formula; system; method; remark; result
polar o-phase (Pca21) ZrO2(001) with RhAl(110) top and bottom contacts shorted together; 8 cation planes thick, CsCl-type RhAl strained to fit the film, abrupt single-domain model, polarization counted from cubic fluorite, at the interface that the polarization points toward; r2SCAN+rVV10; "not checked against measurements; the film reconstructed here"; "areal density of contacts from the film's O to the electrode's Al 3.8 per nm²; shortest length of contacts from the film's O to the electrode's Al 1.82 Å; mean length of contacts from the film's O to the electrode's Al 1.91 Å; areal density of contacts from the film's O to the electrode's Rh 2.5 per nm²; shortest length of contacts from the film's O to the electrode's Rh 2.15 Å; mean length of contacts from the film's O to the electrode's Rh 2.19 Å"
Pca2_1 HfO2(111) ferroelectric capacitor with Al(111) electrodes under short-circuit boundary conditions; 6 cation planes thick, fcc Al strained to fit the film, abrupt single-domain model, polarization counted from cubic fluorite, at the interface that the polarization points toward; r2SCAN+rVV10; not checked against measurements; "areal density of contacts from the film's O to the electrode's Al 4.5 per nm²; shortest length of contacts from the film's O to the electrode's Al 1.83 Å; mean length of contacts from the film's O to the electrode's Al 1.84 Å; areal density of contacts from the film's Hf to the electrode's Al 22.3 per nm²; shortest length of contacts from the film's Hf to the electrode's Al 3.08 Å; mean length of contacts from the film's Hf to the electrode's Al 3.28 Å"